Crystal & Space group & System & Method & Result \\
\hline
orthorhombic La3 O1 Zn1 & Cmcm, No. 63 & spin-orbit: if heavy & DFT-r2SCAN & ρ(300 K) for 8 nm × 8 nm wire (r2SCAN, SOC-corrected where applicable) 110.4 μΩ cm \\
LaNiSi2 & Cmcm & - & DFT-r2SCAN & ρ(300 K) for 8 nm × 8 nm wire (r2SCAN, SOC-corrected where applicable) 30.8 μΩ cm; Drude momentum relaxation time of electrons at 300 K in r2SCAN, with any spin-orbit coupling correction included 11.1 fs; electrical resistivity due to phonon scattering at 77 K in the Ziman approximation, using r2SCAN with any correction for spin-orbit interaction 2.85 μΩ cm; plasma frequency (r2SCAN, with any SOC correction) 4.32 eV; phonon-limited TCR at 300 K (r2SCAN, including any SOC correction) 0.384 % per K; resistivity along the most resistive direction divided by that along the least resistive (r²SCAN, any spin-orbit correction included) 2.33 \\
cubic Pd1 Sc1 & Pm$\bar{3}$m, No. 221 & - & DFT-r2SCAN & ρ(300 K) for 8 nm × 8 nm wire (r2SCAN, SOC-corrected where applicable) 16.5 μΩ cm; Drude momentum relaxation time of electrons at 300 K in r2SCAN, with any spin-orbit coupling correction included 9.9 fs; electrical resistivity due to phonon scattering at 77 K in the Ziman approximation, using r2SCAN with any correction for spin-orbit interaction 2.21 μΩ cm; plasma frequency (r2SCAN, with any SOC correction) 6.77 eV; phonon-limited TCR at 300 K (r2SCAN, including any SOC correction) 0.346 % per K; resistivity along the most resistive direction divided by that along the least resistive (r²SCAN, any spin-orbit correction included) 1.00 \\
Ca5Pd6Ge6 & Im-3m & - & DFT-r2SCAN & ρ(300 K) for 8 nm × 8 nm wire (r2SCAN, SOC-corrected where applicable) 51.7 μΩ cm; Drude momentum relaxation time of electrons at 300 K in r2SCAN, with any spin-orbit coupling correction included 16.4 fs; electrical resistivity due to phonon scattering at 77 K in the Ziman approximation, using r2SCAN with any correction for spin-orbit interaction 3.24 μΩ cm; plasma frequency (r2SCAN, with any SOC correction) 3.95 eV; phonon-limited TCR at 300 K (r2SCAN, including any SOC correction) 0.357 % per K; resistivity along the most resistive direction divided by that along the least resistive (r²SCAN, any spin-orbit correction included) 1.00 \\
hexagonal Al5 Co2 & P6$_{3}$/mmc, No. 194 & - & DFT-r2SCAN & ρ(300 K) for 8 nm × 8 nm wire (r2SCAN, SOC-corrected where applicable) 58.1 μΩ cm; Drude momentum relaxation time of electrons at 300 K in r2SCAN, with any spin-orbit coupling correction included 47.8 fs; electrical resistivity due to phonon scattering at 77 K in the Ziman approximation, using r2SCAN with any correction for spin-orbit interaction 1.81 μΩ cm; plasma frequency (r2SCAN, with any SOC correction) 2.26 eV; phonon-limited TCR at 300 K (r2SCAN, including any SOC correction) 0.403 % per K; resistivity along the most resistive direction divided by that along the least resistive (r²SCAN, any spin-orbit correction included) 2.06 \\
orthorhombic As2 Sr1 Tc4 & Cmmm, No. 65 & - & DFT-r2SCAN & ρ(300 K) for 8 nm × 8 nm wire (r2SCAN, SOC-corrected where applicable) 40.3 μΩ cm; Drude momentum relaxation time of electrons at 300 K in r2SCAN, with any spin-orbit coupling correction included 8.4 fs; electrical resistivity due to phonon scattering at 77 K in the Ziman approximation, using r2SCAN with any correction for spin-orbit interaction 6.78 μΩ cm; plasma energy ħω_p (r2SCAN) 3.56 eV; phonon-limited TCR at 300 K (r2SCAN, including any SOC correction) 0.367 % per K; resistivity along the most resistive direction divided by that along the least resistive (r²SCAN, any spin-orbit correction included) 7.79 \\
Sc3AsSe2 & Immm & - & DFT-r2SCAN & ρ(300 K) for 8 nm × 8 nm wire (r2SCAN, SOC-corrected where applicable) 29.4 μΩ cm; Drude momentum relaxation time of electrons at 300 K in r2SCAN, with any spin-orbit coupling correction included 9.3 fs; electrical resistivity due to phonon scattering at 77 K in the Ziman approximation, using r2SCAN with any correction for spin-orbit interaction 3.24 μΩ cm; plasma frequency (r2SCAN, with any SOC correction) 4.67 eV; phonon-limited TCR at 300 K (r2SCAN, including any SOC correction) 0.369 % per K; resistivity along the most resistive direction divided by that along the least resistive (r²SCAN, any spin-orbit correction included) 1.55 \\
α-Zr & P6$_{3}$/mmc, No. 194 & spin-orbit: if heavy & DFT-r2SCAN & ρ(300 K) for 8 nm × 8 nm wire (r2SCAN, SOC-corrected where applicable) 53.7 μΩ cm \\
V5B6 & Cmmm & - & DFT-r2SCAN & ρ(300 K) for 8 nm × 8 nm wire (r2SCAN, SOC-corrected where applicable) 21.4 μΩ cm; Drude momentum relaxation time of electrons at 300 K in r2SCAN, with any spin-orbit coupling correction included 22.0 fs; electrical resistivity due to phonon scattering at 77 K in the Ziman approximation, using r2SCAN with any correction for spin-orbit interaction 0.45 μΩ cm; plasma frequency (r2SCAN, with any SOC correction) 4.20 eV; phonon-limited temperature coefficient of resistivity α (300 K) 0.493 % per K; resistivity along the most resistive direction divided by that along the least resistive (r²SCAN, any spin-orbit correction included) 1.47 \\
hexagonal Cd3 Li1 & P6$_{3}$/mmc, No. 194 & - & DFT-r2SCAN & ρ(300 K) for 8 nm × 8 nm wire (r2SCAN, SOC-corrected where applicable) 20.3 μΩ cm; Drude momentum relaxation time of electrons at 300 K in r2SCAN, with any spin-orbit coupling correction included 12.9 fs; electrical resistivity due to phonon scattering at 77 K in the Ziman approximation, using r2SCAN with any correction for spin-orbit interaction 1.47 μΩ cm; plasma frequency (r2SCAN, with any SOC correction) 7.07 eV; phonon-limited TCR at 300 K (r2SCAN, including any SOC correction) 0.353 % per K; ratio of the largest to the smallest principal resistivity 1.09 \\
orthorhombic N1 Ti1 Zr2 & Immm, No. 71 & - & DFT-r2SCAN & ρ(300 K) for 8 nm × 8 nm wire (r2SCAN, SOC-corrected where applicable) 29.4 μΩ cm; Drude momentum relaxation time of electrons at 300 K in r2SCAN, with any spin-orbit coupling correction included 11.2 fs; electrical resistivity due to phonon scattering at 77 K in the Ziman approximation, using r2SCAN with any correction for spin-orbit interaction 4.41 μΩ cm; plasma frequency (r2SCAN, with any SOC correction) 3.52 eV; phonon-limited TCR at 300 K (r2SCAN, including any SOC correction) 0.387 % per K; resistivity along the most resistive direction divided by that along the least resistive (r²SCAN, any spin-orbit correction included) 2.52 \\
CaGaGe & P63/mmc & - & DFT-r2SCAN & ρ(300 K) for 8 nm × 8 nm wire (r2SCAN, SOC-corrected where applicable) 98.7 μΩ cm; Drude momentum relaxation time of electrons at 300 K in r2SCAN, with any spin-orbit coupling correction included 8.8 fs; electrical resistivity due to phonon scattering at 77 K in the Ziman approximation, using r2SCAN with any correction for spin-orbit interaction 21.96 μΩ cm; plasma energy ħω_p (r2SCAN) 2.24 eV; phonon-limited TCR at 300 K (r2SCAN, including any SOC correction) 0.349 % per K; resistivity along the most resistive direction divided by that along the least resistive (r²SCAN, any spin-orbit correction included) 1.88 \\
monoclinic As5 Y6 & C2/m, No. 12 & - & DFT-r2SCAN & ρ(300 K) for 8 nm × 8 nm wire (r2SCAN, SOC-corrected where applicable) 66.3 μΩ cm; Drude momentum relaxation time of electrons at 300 K in r2SCAN, with any spin-orbit coupling correction included 29.7 fs; electrical resistivity due to phonon scattering at 77 K in the Ziman approximation, using r2SCAN with any correction for spin-orbit interaction 3.86 μΩ cm; plasma frequency (r2SCAN, with any SOC correction) 2.45 eV; phonon-limited temperature coefficient of resistivity α (300 K) 0.367 % per K; resistivity along the most resistive direction divided by that along the least resistive (r²SCAN, any spin-orbit correction included) 1.18 \\
cubic Cd1 In1 Na2 & F$\bar{4}$3m, No. 216 & spin-orbit: if heavy & DFT-r2SCAN & ρ(300 K) for 8 nm × 8 nm wire (r2SCAN, SOC-corrected where applicable) 35.0 μΩ cm \\
BaCu2Ga & R-3m & - & DFT-r2SCAN & ρ(300 K) for 8 nm × 8 nm wire (r2SCAN, SOC-corrected where applicable) 22.8 μΩ cm; Drude momentum relaxation time of electrons at 300 K in r2SCAN, with any spin-orbit coupling correction included 8.1 fs; electrical resistivity due to phonon scattering at 77 K in the Ziman approximation, using r2SCAN with any correction for spin-orbit interaction 4.78 μΩ cm; plasma energy ħω_p (r2SCAN) 5.22 eV; phonon-limited TCR at 300 K (r2SCAN, including any SOC correction) 0.343 % per K; resistivity along the most resistive direction divided by that along the least resistive (r²SCAN, any spin-orbit correction included) 9.04 \\
cubic Cd1 Cu2 Zr1 & Fm$\bar{3}$m, No. 225 & - & DFT-r2SCAN & ρ(300 K) for 8 nm × 8 nm wire (r2SCAN, SOC-corrected where applicable) 30.5 μΩ cm; Drude momentum relaxation time of electrons at 300 K in r2SCAN, with any spin-orbit coupling correction included 15.8 fs; phonon contribution to the electrical resistivity at 77 K (Ziman formula) 3.01 μΩ cm; plasma frequency (r2SCAN, with any SOC correction) 4.32 eV; phonon-limited TCR at 300 K (r2SCAN, including any SOC correction) 0.353 % per K; resistivity along the most resistive direction divided by that along the least resistive (r²SCAN, any spin-orbit correction included) 1.00 \\
antiperovskite La$_{3}$InO & - & - & DFT-r2SCAN & ρ(300 K) for 8 nm × 8 nm wire (r2SCAN, SOC-corrected where applicable) 40.0 μΩ cm; Drude momentum relaxation time of electrons at 300 K in r2SCAN, with any spin-orbit coupling correction included 13.0 fs; electrical resistivity due to phonon scattering at 77 K in the Ziman approximation, using r2SCAN with any correction for spin-orbit interaction 4.82 μΩ cm; plasma frequency (r2SCAN, with any SOC correction) 3.75 eV; phonon-limited TCR at 300 K (r2SCAN, including any SOC correction) 0.359 % per K; resistivity along the most resistive direction divided by that along the least resistive (r²SCAN, any spin-orbit correction included) 1.00 \\
tetragonal Pd12 Y3 Zr1 & P4/mmm, No. 123 & - & DFT-r2SCAN & ρ(300 K) for 8 nm × 8 nm wire (r2SCAN, SOC-corrected where applicable) 18.4 μΩ cm; Drude relaxation time at 300 K 36.3 fs; electrical resistivity due to phonon scattering at 77 K in the Ziman approximation, using r2SCAN with any correction for spin-orbit interaction 1.42 μΩ cm; plasma energy ħω_p (r2SCAN) 3.98 eV; phonon-limited TCR at 300 K (r2SCAN, including any SOC correction) 0.356 % per K; resistivity along the most resistive direction divided by that along the least resistive (r²SCAN, any spin-orbit correction included) 1.00 \\
SrGaGe & P63/mmc & - & DFT-r2SCAN & ρ(300 K) for 8 nm × 8 nm wire (r2SCAN, SOC-corrected where applicable) 90.2 μΩ cm; Drude momentum relaxation time of electrons at 300 K in r2SCAN, with any spin-orbit coupling correction included 5.7 fs; electrical resistivity due to phonon scattering at 77 K in the Ziman approximation, using r2SCAN with any correction for spin-orbit interaction 21.49 μΩ cm; plasma energy ħω_p (r2SCAN) 2.86 eV; phonon-limited TCR at 300 K (r2SCAN, including any SOC correction) 0.346 % per K; resistivity along the most resistive direction divided by that along the least resistive (r²SCAN, any spin-orbit correction included) 1.86 \\
InTi4N3 & P63/mmc & - & DFT-r2SCAN & ρ(300 K) for 8 nm × 8 nm wire (r2SCAN, SOC-corrected where applicable) 94.1 μΩ cm; Drude momentum relaxation time of electrons at 300 K in r2SCAN, with any spin-orbit coupling correction included 27.5 fs; phonon contribution to the electrical resistivity at 77 K (Ziman formula) 4.30 μΩ cm; plasma frequency (r2SCAN, with any SOC correction) 1.66 eV; phonon-limited TCR at 300 K (r2SCAN, including any SOC correction) 0.447 % per K; resistivity along the most resistive direction divided by that along the least resistive (r²SCAN, any spin-orbit correction included) 1.15 \\
monoclinic Ca3 Cu1 Sr1 & P2$_{1}$/m, No. 11 & - & DFT-r2SCAN & ρ(300 K) for 8 nm × 8 nm wire (r2SCAN, SOC-corrected where applicable) 36.1 μΩ cm; Drude momentum relaxation time of electrons at 300 K in r2SCAN, with any spin-orbit coupling correction included 23.6 fs; electrical resistivity due to phonon scattering at 77 K in the Ziman approximation, using r2SCAN with any correction for spin-orbit interaction 4.74 μΩ cm; plasma frequency (r2SCAN, with any SOC correction) 3.02 eV; phonon-limited TCR at 300 K (r2SCAN, including any SOC correction) 0.345 % per K; ratio of the largest to the smallest principal resistivity 1.36 \\
orthorhombic Ba1 Mg5 Pd2 & Immm, No. 71 & - & DFT-r2SCAN & ρ(300 K) for 8 nm × 8 nm wire (r2SCAN, SOC-corrected where applicable) 23.6 μΩ cm; Drude momentum relaxation time of electrons at 300 K in r2SCAN, with any spin-orbit coupling correction included 13.2 fs; phonon contribution to the electrical resistivity at 77 K (Ziman formula) 2.74 μΩ cm; plasma frequency (r2SCAN, with any SOC correction) 4.87 eV; phonon-limited TCR at 300 K (r2SCAN, including any SOC correction) 0.357 % per K; resistivity along the most resistive direction divided by that along the least resistive (r²SCAN, any spin-orbit correction included) 1.50 \\
trigonal Ga1 N1 Ti1 V1 & P$\bar{3}$m1, No. 164 & - & DFT-r2SCAN & ρ(300 K) for 8 nm × 8 nm wire (r2SCAN, SOC-corrected where applicable) 30.7 μΩ cm; Drude relaxation time at 300 K 15.1 fs; electrical resistivity due to phonon scattering at 77 K in the Ziman approximation, using r2SCAN with any correction for spin-orbit interaction 2.22 μΩ cm; plasma energy ħω_p (r2SCAN) 3.49 eV; phonon-limited TCR at 300 K (r2SCAN, including any SOC correction) 0.438 % per K; resistivity along the most resistive direction divided by that along the least resistive (r²SCAN, any spin-orbit correction included) 4.10 \\
orthorhombic Al3 Ba2 Si1 & Pmm2, No. 25 & - & DFT-r2SCAN & ρ(300 K) for 8 nm × 8 nm wire (r2SCAN, SOC-corrected where applicable) 96.3 μΩ cm; Drude relaxation time at 300 K 9.0 fs; electrical resistivity due to phonon scattering at 77 K in the Ziman approximation, using r2SCAN with any correction for spin-orbit interaction 15.30 μΩ cm; plasma energy ħω_p (r2SCAN) 2.47 eV; phonon-limited TCR at 300 K (r2SCAN, including any SOC correction) 0.362 % per K; resistivity along the most resistive direction divided by that along the least resistive (r²SCAN, any spin-orbit correction included) 1.77 \\